Simulation summary

When polar o-Hf0.5Zr0.5O2 with 6.25% of the cations replaced by Y and 1.56% of the O sites left vacant as compensation (ε_biax = +3%, (001) film, one Hf15Zr15Y2O63 SQS, monodomain, axes: 1 long, 3 along P (P = 0 in fluorite)) is calculated with r2SCAN+rVV10 (remark: not checked against measurements), the elastic modulus C44 is 77 GPa, the elastic modulus C55 is 45 GPa and the elastic modulus C66 is 82 GPa.